At the r2SCAN level, GdCu5 (space group P6/mmm) shows a magnetic moment of 1.24 μB per atom.
According to r2SCAN, Reuss's bound at 300 K, Y3HfN4 (space group Cmmm, orthorhombic) has a Reuss bulk modulus at 300 K by r2SCAN of 188.8 GPa.
According to r2SCAN, YTi4N5 (space group Immm, orthorhombic) has a volume of 10.4 Å³ per atom.
At the r2SCAN level, CuNbO3F (space group P-1, triclinic) shows a density of 4.95 g/cm³, an energy above competing phases of 27 meV/atom and a cohesive energy of 5.58 eV/atom.
According to r2SCAN, Y3Mg (space group P63/mmc, hexagonal) (remark: the magnetic order is undecided) has a largest atomic moment of 0.24 μB and a size of the spin polarisation at Fermi level of 0.00 %.
According to r2SCAN, the (2 0 -1) face of Y2Ni (space group C2/m, monoclinic) (remark: on (20−1), C next to Y, H to Ni and Y) has a barrier to splitting gaseous CH4 in r2SCAN of 0.742 eV, an energy of CH4's fragments side by side in r2SCAN of -0.67 eV and a transition-state energy for splitting CH4 in r2SCAN of 0.74 eV.
According to r2SCAN, CaRh (space group Pm-3m, cubic) has a shear modulus of 33 GPa and a Young's modulus of 86 GPa.
At the r2SCAN with the RPA's correction level, the neutral Pd vacancy in YPd (space group Pm-3m, cubic) shows an energy of a vacancy of Pd with the RPA's correction of 2.03 eV.
At the RPBE level, the (0 0 1) face of Pd3Se4 (space group C2/m, monoclinic) shows a work function of 5.13 eV.
According to RPBE, the (1 0 0) face of BiPtSe (space group P213, cubic) (slab: large) has an adsorption energy of O by RPBE of 1.977 eV, an adsorption energy of OOH by RPBE of 3.96 eV and an adsorption energy of O less that of OOH by RPBE of -1.98 eV.
At the r2SCAN level, USc2Ni9 (space group R-3m, rhombohedral) shows a formation energy of -0.37 eV per atom.
At the r2SCAN level, the (0 0 1) face of BaTi2As2O (space group P4/mmm, tetragonal) shows a surface energy of 0.61 J/m².
At the r2SCAN level, the (201) surface of Th2HgPb5 (space group Pbam) (remark: on (201), N next to Th, H to Pb and Th) shows a barrier to splitting adsorbed NH3 in r2SCAN of 1.30 eV, a barrier to splitting gaseous NH3 in r2SCAN of 0.15 eV, an energy of NH3's fragments side by side in r2SCAN of -0.38 eV and a transition-state energy for splitting NH3 in r2SCAN of 0.148 eV.
At the DD-r2SCANH with spin-orbit coupling level, CuCd2GaS4 (space group Pmn21) shows a theoretical band gap of 2.17 eV.
At the r2SCAN level, the (1 0 1) face of beta1-NiZn shows an adsorption energy of O by r2SCAN of 0.25 eV, an adsorption energy of C by r2SCAN of 2.82 eV and an adsorption energy of C less that of O by r2SCAN of 2.57 eV.
At the HSE06 (on a learned potential's structures, which DFT didn't relax again where its forces were small, with any size correction from that potential's own relaxations, and in HSE06's lattice) level, Ba2Hf7O16 (space group R-3, rhombohedral) shows a migration barrier for O by vacancies along the easiest path, by HSE06 of 1.99 eV.
According to r2SCAN, Mn4Fe2Ga3 (space group P-3m1, trigonal) has a largest atomic moment of 3.48 μB, a magnetisation of 1.80 T, a size of the spin polarisation at Fermi level of 35 % and a lead of parallel spins over the best other order of 20 meV per magnetic atom.
At the r2SCAN+rVV10 level, the (11-20) face of CdAlSbTe (space group R3m, rhombohedral) shows a semilocal electron affinity of 3.69 eV and a semilocal ionisation energy of 5.19 eV.
According to r2SCAN+D4, SiSeS (space group P21/c, monoclinic) has an exfoliation energy of 11.6 meV/Å² and an exfoliation energy without the dispersion term of 2.59 meV/Å².
At the r2SCAN+rVV10 level, Li2TcI6 (space group R-3) shows a volume of 32.5 Å³ per atom.
At the r2SCAN level, CsKSnS3 (space group C2/m, monoclinic) shows a binding energy of a hydrogen-like donor of 140.3 meV, an orbital radius of a hydrogen-like donor of 6.6 Å and a static permittivity that screens a point charge of 8.9.
According to r2SCAN, the (0 8 1) face of Ta5B6 (space group Cmmm, orthorhombic) has a surface energy of 3.20 J/m².
At the r2SCAN+rVV10 level, RbTlS4 (space group P1, triclinic) shows a binding energy of a hydrogen-like donor of 145.2 meV, an orbital radius of a hydrogen-like donor of 5.4 Å and a static permittivity that screens a point charge of 10.0.
According to r2SCAN+U, the (1 1 0) face of Rb2NiO2 (space group I4/mmm, tetragonal) has a surface energy of 0.21 J/m².